r2SCAN+SOC gives PdAu2 [R-3m] a near-Fermi-level density of states (DOS, window half-width ≈ 0.2 eV) of 0.418 states/eV per atom.

HSE03 predicts that the (100) surface of FeMnBaAs2 [I-4m2, #119] (t_film = 3.9 Å) has a near-Fermi-level density of states (DOS, window half-width ≈ 0.2 eV) of 0.147 states/eV per atom, a DOS spin polarization near EF of 100 % and a maximum site-projected spin moment of 4.147 μ_B.

r2SCAN+rVV10 gives the (100) surface of ScNiSi3 [Cmmm] (3.8 Å film) a near-Fermi-level density of states (DOS, window half-width ≈ 0.2 eV) of 0.565 states/eV per atom.

BEEF-vdW predicts that the (001) surface of Sn3AuSb [P2_1/c, #14] (t_film = 17.8 Å) (remark: doubtful) has a near-Fermi-level density of states (DOS, window half-width ≈ 0.2 eV) of 0.460 states/eV per atom.

WC gives the (10-10) surface of BaCu4As2 [R-3m] (6.0 Å film) a near-Fermi-level density of states (DOS, window half-width ≈ 0.2 eV) of 0.347 states/eV per atom.

GGA-PBEsol predicts that a (110) thin film of NiV (≈9-Å-thick layer, film plane {100} in the underlying cubic frame) has a near-Fermi-level density of states (DOS, window half-width ≈ 0.2 eV) of 1.277 states/eV per atom.

GGA-PBEsol gives the (11-20) surface of ZrYPSe [R3m, #160] (t_film = 7.5 Å) a near-Fermi-level density of states (DOS, window half-width ≈ 0.2 eV) of 0.532 states/eV per atom.

r²SCAN gives the (10-10) surface of Al3RhSc3Si2 [P-62m, #189] (t_film = 5.7 Å) a near-Fermi-level density of states (DOS, window half-width ≈ 0.2 eV) of 0.484 states/eV per atom.

WC gives the (001) surface of Au5Pd4Sc [P-1, #2] (t_film = 6.1 Å) a near-Fermi-level density of states (DOS, window half-width ≈ 0.2 eV) of 0.332 states/eV per atom.

r2SCAN+D3(BJ) gives a two-dimensional crystal of SnIrSe4 [C2/m, #12] (thickness of 2 layers) a near-Fermi-level density of states (DOS, window half-width ≈ 0.2 eV) of 0.613 states/eV per atom.

GGA-PBEsol gives the (10-10) surface of Y3PtIn5 [P-62m] (6.4 Å film) (remark: doubtful) a near-Fermi-level density of states (DOS, window half-width ≈ 0.2 eV) of 0.945 states/eV per atom.

LDA predicts that the (110) surface of NiTaHf2 [P4/mmm, #123] (t_film = 6.6 Å) has a near-Fermi-level density of states (DOS, window half-width ≈ 0.2 eV) of 1.000 states/eV per atom.

rVV10 predicts that a sheet of Zr2PS2 [R-3m] (2 layers) has a near-Fermi-level density of states (DOS, window half-width ≈ 0.2 eV) of 0.405 states/eV per atom.

HSE06 gives Ga2Ag2Mg2Ba [R-3m, #166] a near-Fermi-level density of states (DOS, window half-width ≈ 0.2 eV) of 0.452 states/eV per atom.

GGA-PBEsol gives L10 NiFe a near-Fermi-level density of states (DOS, window half-width ≈ 0.2 eV) of 0.636 states/eV per atom, a mean Fermi speed of 4.494 10⁵ m/s, a DOS spin polarization near EF of -29.62 % and a maximum site-projected spin moment of 2.522 μ_B. Experimentally, Fe0.5Ni0.5 (alloy, Fm-3m) has an ordered moment of 2.6 μB (for Fe, neutron diffraction and magnetometry).

r2SCAN+D3(BJ) predicts that the (100) surface of Zr5In [Cmmm] (8.8 Å film) has a near-Fermi-level density of states (DOS, window half-width ≈ 0.2 eV) of 1.283 states/eV per atom.